formula	symmetry	system	functional	remark	result
*TiBr4 + *AlCl3 → *AlBrCl3 + *TiBr3 on Al-terminated Al3Ti(110)	-	-	harmonic transition-state theory on RPBE//rev-vdW-DF2	the program warned about an electronic state; close to its periodic image, so may depend on the cell's size	200 °C forward rate constant per site at unit coverages, log10(k/s⁻¹) 1.2; 300 °C forward rate constant per site at unit coverages, log10(k/s⁻¹) 3.3; 400 °C forward rate constant per site at unit coverages, log10(k/s⁻¹) 4.7; common logarithm of the rate constant of the back reaction in s⁻¹ per site, at 300 °C and unit coverages 7.9
Pt2LuSi2	#139	r2SCAN structure	PBEsol + Boltzmann transport with a constant mean free path	the same calculation in r2SCAN missed its lab check	apparent carrier concentration from the magnitude of the mean Hall coefficient at 295 K 4.43 ×10²² cm⁻³; μ_H(295 K) per nm of mean free path 1.26 cm²/(V s)
amorphous Zr2Al2O7	-	one H2O molecule, at one cell's lowest site, centred 1.09 Å from the nearest atom of the undisturbed glass, closest contact H to O 1.35 Å	PBE0-D3(BJ) on r²SCAN+rVV10 geometries	not checked against measurements; a learned potential made the glass; bonds of the glass change; for the intact gas, which may also react with the glass	solution energy (relative to the free gas, negative if bound) -0.20 eV
gas-phase reaction Al(Me-amd)(C2H5)2 → Al(C2H5)2 + Me-amd	-	Me-amd: N,N'-dimethylacetamidinate	ωB97M(2)//PBE0-D3(BJ)	not checked against measurements	heat of reaction, ΔH, at 298 K 508.8 kJ mol⁻¹
nickel monosilicide (NiSi)	#62	freestanding 1.34-nm-thick (010)-oriented thin film, 8 atomic layers, 300 K, current along [100], by projection on atomic spheres	r²SCAN	-	relative contribution of atomic layer 1 from the top (nickel and silicon) to the ballistic conductance 16.5 %; relative contribution of atomic layer 2 from the top (nickel and silicon) to the ballistic conductance 11.8 %; relative contribution of atomic layer 3 from the top (nickel and silicon) to the ballistic conductance 10.9 %; relative contribution of atomic layer 4 from the top (nickel and silicon) to the ballistic conductance 10.8 %
CH2CH* dissociation to CH2* + CH* on NbSi2(10-12)-Si	-	-	harmonic transition-state theory on r²SCAN+rVV10//rev-vdW-DF2	the same calculation in rev-vdW-DF2 missed its lab check on barriers; the barrier may be far too high, as the path may not begin at the reactant's lowest pose	log10(k_f/s⁻¹) at 200 °C 3.7; log10(k_f/s⁻¹) at 300 °C 5.3; log10(k_f/s⁻¹) at 400 °C 6.5; common logarithm of the rate constant of the back reaction in s⁻¹ per site, at 300 °C and unit coverages 2.0
Co3/Cu(111)	-	lowest form found, unreacted with the surface	RPBE	the same calculation in r2SCAN+rVV10 missed its lab check; a cluster changed between flat and heaped in this method	binding energy per atom relative to isolated adatoms (positive = bound) 0.52 eV; energy required to detach a single atom from the cluster onto the bare surface as an isolated adatom 0.98 eV; energy per atom relative to the bulk metal 1.43 eV; energy released per atom on forming the adsorbed cluster from free gas-phase atoms (positive if exothermic) 2.92 eV
aluminum nitride (AlN)	-	platinum in an interstitial position	HSE	a lower state may be missing; not converged with the cell's size; spin-orbit coupling matters here, and is left out; less sure for a partly filled d or f shell; the host's gap may be too narrow; this method missed its lab check	(-2/0) transition level above the valence band 5.21 eV; (-2/0) transition level below the conduction band 0.38 eV
free-standing (100) slab of monoclinic (P21/c) ZrO2 with 6 cation layers	-	with 2 NH3 taken up on each face per 28 Å² cell	r²SCAN on r²SCAN+rVV10 geometries	not checked against measurements	specific surface energy (mean of both faces, relative to the crystal and free NH3 at 0 K) 0.5 J m-2; E_form from bulk monoclinic P21/c and free molecular NH3 at 0 K 132.4 meV per cation; reaction energy per NH3 taken up by the bare film (negative if exothermic) -1.099 eV
gas-phase electron-impact dissociative ionization e + SiOCl → SiCl⁺ + O + 2e	-	-	ωB97M-V//ωB97X-D3(BJ)	not checked against measurements	0 K thermochemical limit for the reaction 12.67 eV
reaction Al(EtCp)I* → AlI* + (EtCp)* on Al/Ir-terminated IrAl(110)	-	-	RPBE//rev-vdW-DF2	-	intrinsic activation energy of the surface step, from the adsorbed reactant 0.11 eV
m-hafnia	-	cobalt replacing hafnium, charge -2, spin 3/2, about C1 symmetry, nucleus: O with 3 Hf at 2.10 to 2.19 Å and 1 Co at 2.22 Å, 2.22 Å from the atom with the most spin	HSE	-	¹⁷O A-tensor eigenvalue of smallest magnitude -7.56 MHz; ¹⁷O HFC principal value A_ii (second largest in magnitude) -7.63 MHz; ¹⁷O HFC principal value A_ii (greatest in magnitude) -13.7 MHz; core-polarization contribution to the ¹⁷O isotropic hyperfine coupling constant 0.92 MHz
inward diffusion of N at the W(110) surface	-	the most weakly bound atom of an adsorbed layer of 5.3 N atoms/nm² (3 per cell), with the others left on the surface, from its most stable site on the surface to that up to 2.15 Å deep	BEEF-vdW + harmonic transition-state theory on rescaled rev-vdW-DF2 geometries and vibrations	not checked against measurements	log10 k (k in s⁻¹) at 200 °C -17.5; log10 k (k in s⁻¹) at 300 °C -12.3; log10 k (k in s⁻¹) at 400 °C -8.6
gaseous AsOBr2	-	name: dibromooxoarsenic	ωB97M-V//ωB97X-D3(BJ)	not checked against measurements; spin-contaminated	ionization energy without geometry relaxation 10.15 eV
gallium(III) nitride (GaN)	-	silicon replacing nitrogen, net spin 0 μB at charge +3 and 1 μB at charge +2	r²SCAN	it has rearranged away from the named sites; one charge is never the lowest (negative U); the same atoms are lower as another defect; such values missed their lab check	reorganisation energy λ for q = +3, starting at the q = +2 equilibrium geometry 0.57 eV; Huang–Rhys factor S for relaxation in charge state +3 from the geometry of charge state +2 21; effective phonon energy ħΩ in charge state +3, along the +3/+2 configuration coordinate 21 meV; reorganisation energy λ for q = +2, starting at the q = +3 equilibrium geometry 0.60 eV; Huang–Rhys factor S for relaxation in charge state +2 from the geometry of charge state +3 22; effective phonon energy ħΩ in charge state +2, along the +3/+2 configuration coordinate 22 meV
alpha-Al2O3	R-3c	interstitial Au, net spin 1 μB at charge 0 and 0 μB at charge -1	HSE	one charge is never the lowest (negative U); one vibration describes it poorly; such barriers missed their lab check, and real ones can be far lower	classical electron capture barrier at charge 0 from the configuration coordinate diagram 0.62 eV; nonradiative electron capture barrier in the Marcus approximation, charge state 0 before capture 0.19 eV; nonradiative hole capture barrier in the Marcus approximation, charge state -1 before capture 2.35 eV
(0001) face of bare ruthenium	-	ordered monolayer of the amine C12H27N (R-NH2 → RNH2*, R = dodecyl)	optB88-vdW on rev-vdW-DF2 geometries	this kind of calculation missed its lab check	molecular areal density of lowest energy per molecule (candidates 3.97, 4.54 and 5.29) 3.97 molecules/nm²
amorphous-phase InGaZnO4	-	O atom (bonded to 2 In and 1 Ga; to 3 In and 1 Ga without the defect; 2.23 Å from the defect) at an O vacancy (charge +2; the missing O was bonded to 2 In and 1 Zn; nearest metals Zn at 2.0 Å, In at 2.1 Å, In at 2.3 Å, Zn at 2.7 Å and Zn at 3.1 Å)	LAK on r²SCAN geometries	such values missed their lab check; a learned potential made the glass	C_Q (e²qQ/h) of ¹⁷O 3.74 MHz
D022 Ni3Ta	#139	(110) top surface, current in that plane and perpendicular to [1-11], single crystal with fully diffuse surfaces	r²SCAN + a Boltzmann size-effect model	not checked against measurements; its bulk resistivity comes from a calculation that missed its lab check	resistivity of a 5 nm wide square wire at 295 K 37.8 μΩ-cm; resistivity of a 10 nm wide square wire at 295 K 23.6 μΩ-cm; resistivity of a 20 nm wide square wire at 295 K 16.3 μΩ-cm
EtCp(ads) + O(ads) → cyclo[C(CHCH3)CHCHCHCH](ads) + OH(ads) on Rh(111)	-	-	optB88-vdW//rev-vdW-DF2	the same calculation in rev-vdW-DF2 missed its lab check; the barrier may be too low, as DFT didn't follow the whole path	activation energy relative to the separately adsorbed reactants 1.08 eV
aqueous [Mn(OH)2(H2O)4]⁺/[Mn(OH)2(H2O)4] redox couple	-	-	ωB97M-V/SMD//B3LYP-D4 with 12 explicit outer waters	the method's mean absolute error on like measurements is 0.19 V	standard reduction potential on the SHE scale 0.53 V
amorphous In-Zn oxide (In:Zn = 2:1)	-	O atom (neighbours Zn at 2.00 Å (which has 4 O), Zn at 2.02 Å (5 O), In at 2.11 Å (6 O), In at 2.19 Å (6 O)), defect-free, quenched sample 1	r²SCAN	not checked against measurements; a learned potential made the glass	initial-state chemical shift of the O 1s binding energy from its mean in the defect-free film -0.17 eV
Si0.5Ge0.5(100), with OH on each dimer's Si and H on its Ge, on alternate sides of the row	-	etch step (*Ge)(*GeH)(*Si)Si(OH) + HF(g) → (*GeH)(*Si)SiF(OH) + *GeH (HF breaking the Si-Ge back bond), at the Si that starts bonded to O at 1.66, Si at 2.36, Ge at 2.39 and Ge at 2.47 Å, whose 2.39 Å bond breaks, 1.22 nm² cell	transition-state theory on RPBE//r²SCAN+rVV10	r2SCAN+rVV10 missed its lab check on barriers; one random arrangement of the alloy	log10 of the rate of passage through the TS in s⁻¹ per free site from the gas-phase reactant at 1 Torr and 25 °C -19.0; log10 of the rate of passage through the TS in s⁻¹ per free site from the gas-phase reactant at 1 Torr and 250 °C -9.8; log10 of the rate of passage through the TS in s⁻¹ per free site from the gas-phase reactant at 1 Torr and 600 °C -4.8; log10 k (k in s⁻¹, reaction from the adsorbed state, 25 °C) -13.5; log10 k (k in s⁻¹, reaction from the adsorbed state, 250 °C) -2.4; log10 k (k in s⁻¹, reaction from the adsorbed state, 600 °C) 3.6
3C-silicon carbide	-	titanium replacing silicon, neutral, 1e20 defects/cm³	r²SCAN + T-matrix and Boltzmann transport	this method missed its lab check	avg. phonon-defect relaxation rate 1/τ_def (f = 2 THz) 0.17 ns⁻¹; avg. phonon-defect relaxation rate 1/τ_def (f = 3 THz) 0.96 ns⁻¹; avg. phonon-defect relaxation rate 1/τ_def (f = 4 THz) 4.0 ns⁻¹; avg. phonon-defect relaxation rate 1/τ_def (f = 6 THz) 79 ns⁻¹; avg. phonon-defect relaxation rate 1/τ_def (f = 8 THz) 140 ns⁻¹; avg. phonon-defect relaxation rate 1/τ_def (f = 12 THz) 50 ns⁻¹